Simulation summary

Calculations on Al4 Ga3 In1 N2 P6 (#8) (+3.6% [100]/[010] shear strain) with r2SCAN meta-GGA yield a ⟨d_NN⟩ of 2.233 Å, a minimum first-shell distance around Al of 2.311 Å and a longest Al–neighbour distance in the first coordination sphere of 2.372 Å. Calculations on Ti2MoGe2Si4 (C222) with HSE06 hybrid DFT yield a DOS near E_F (about ±0.2 eV) of 0.210 states/eV per atom. With PET-OMat-S (machine-learned potential), we obtain for Ag4 Nb1 (#87) a ΔH_f of 0.28 eV/atom. With r2SCAN meta-GGA, we obtain for Al6 Eu2 Mg1 Zn1 (#21) ((100) biaxial strain, ε = -1.5%) a volume of 20.9 A^3/atom. Calculations on N1 O1 (#14) with r2SCAN+D3(BJ) (remark: doubtful: it relaxed to a cell whose proportions differ from the given one's by over 8%) yield a calculated band gap of 3.26 eV. Calculations on Ba2CdS3 (Pnma) with DFT (PBEsol) yield a calculated direct gap E_g,dir of 2.023 eV. Calculations on Hf1 O5 Se1 Zr1 (#6) with r2SCAN+D3(BJ) yield a density of 6.721 g/cm3, a ⟨d_NN⟩ of 1.923 Å, a unit-cell parameter a of 4.051 Å, a cell length b of 3.283 Å, a unit-cell parameter c of 7.996 Å and a lattice angle β of the conventional cell of 95.22 degrees. Calculations on Co3 Ni1 (#123) with MACE-MPA-0 (machine-learned potential) yield a ΔH_f of 0.11 eV/atom. With HSE06 hybrid DFT, we obtain for Ca1 Ir1 Pd1 (#74) (remark: doubtful: the k-mesh, or the interpolation on it, may be too coarse) a DOS near E_F (about ±0.2 eV) of 0.362 states/eV per atom. Calculations on Hf4CP (I41md) with SevenNet-0 (machine-learned potential) yield a volume of 19.2 A^3/atom. Calculations on Ba1 Cu1 O1 S1 (#47) (+0.75% uniaxial deformation along [001]) with HSE06 hybrid DFT yield a volume of 20.2 A^3/atom. Calculations on B1 Te1 (#42) (+1.12% [010]/[100] shear strain) with HSE06+BSE yield a binding energy of the lowest zero-momentum exciton of 0.315 eV and a refractive index at 589 nm including excitonic effects of 3.336. Calculations on Al4 Bi2 Ga1 In1 Sb4 (#8) with HSE06 hybrid DFT yield a mean bond length between the Bi site and its 4 nearest neighbours of 2.766 Å. With r2SCAN meta-GGA, we obtain for B2 Ga2 Ru3 (#65) a Debye temperature from elastic constants of 374.8 K. With mBEEF, we obtain for Rh3Co4Ni (Pmm2) a DOS near E_F (about ±0.2 eV) of 0.861 states/eV per atom, a spin polarization near the Fermi level of -28.13 % and a max. atomic spin moment m_s of 2.045 μB. With LAK, we obtain for Al2 As1 Ga1 In3 N5 (#8) a DOS near E_F (about ±0.4 eV) of 0.068 states/eV per atom.